GGA-PBEsol run on (001)-oriented ScZnIn2 surface (space group Cmcm, orthorhombic), 7.4 Å film finished: workfunction = 3.98 eV
r²SCAN run on NaBi3O4Br2 (space group Amm2, orthorhombic), phosphorus-for-oxygen substitution, 1 in 12 finished: unit cell dimension a = 5.456 Å, unit-cell edge length b = 5.836 Å, unit-cell parameter c = 13.01 Å, doped-site bond distance d_avg, averaged over the 4 nearest neighbours = 2.444 Å, ΔV/V (per-atom volumes) = 5.135 %
HSE12s run on IrRh (space group Pmmn, orthorhombic), neutral rhodium vacancy, 32-atom cell finished: N(E) within ~0.4 eV of E_F = 0.792 states/eV per atom
WC run on Ta3Al2 (space group P4/mbm), (100) surface, 13.8 Å film finished: N(E) within ~0.2 eV of E_F = 0.605 states/eV per atom
optB88-vdW run on Y2Rh3PdGa4 (space group C222, orthorhombic), lanthanum-for-yttrium substitution, 1 in 6 (remark: doubtful: it includes the strain energy of another functional's geometry) finished: substitutional energy = 0.03 eV
r²SCAN run on Cu2Al2STe3 (space group C2, monoclinic) finished: conduction-band effective mass = 0.22 m0
HSE06+D3(BJ) run on Hf2TiSnS8 (space group C2/m, monoclinic), two-dimensional crystal, 1 layer finished: electron affinity χ = 5.54 eV
GGA-PBEsol run on Ir5AuZn6 (space group Immm, orthorhombic), neutral antisite gold on the iridium sublattice (site 3 of 3), 24-atom cell, from the pure elements finished: E_form = -0.29 eV
vdW-DF3-opt1 run on Y3In3TiS8 (space group R-3m, rhombohedral), neutral hydrogen interstitial, 30-atom cell, from the pure elements finished: E_form = 0.97 eV
r²SCAN run on NiAg3Al (space group Cm, monoclinic) finished: unit cell dimension a = 4.891 Å, unit-cell edge length b = 2.848 Å, unit-cell parameter c = 11.26 Å, ρ_calc = 8.753 g/cm3, mean nearest-neighbor separation = 2.712 Å, average distance between Ag and its 12 nearest neighbours = 2.815 Å
rMS-RPBEl run on Pt5Ag3 (space group Amm2, orthorhombic) (remark: doubtful: it includes the strain energy of another functional's geometry) finished: ΔH_f = 0.01 eV/atom
HSE03 run on (100)-oriented BaSe2S surface (space group P-421m, tetragonal), 10.6 Å film finished: ionization energy = 5.43 eV
HSE06 run on SnSSe, neutral antisite sulfur on the selenium sublattice in a sheet, 24-atom cell finished: thickness between the outermost atoms = 3.188 Å, mean outward displacement of first-shell atoms from the defect site = -0.010 Å, maximum host-atom displacement Δr_max = 0.028 Å
r²SCAN run on (001)-oriented AuAsTe surface (space group C2/m, monoclinic), 13.1 Å film finished: E_surf = 0.13 J m⁻²
HSE06 run on MgSnF6 (space group R-3), (11-20) surface, 8.0 Å film finished: ionization energy = 11.13 eV
r2SCAN+D3(BJ) run on Li2CuRhO4 (space group P2/m, monoclinic), neutral rhodium vacancy, 32-atom cell (remark: doubtful: the cells may be in different spin or electronic states, so their differences needn't come from the stated change) finished: N(E) within ~0.4 eV of E_F = 0.255 states/eV per atom, spin polarisation in the vicinity of the Fermi level = -64.29 %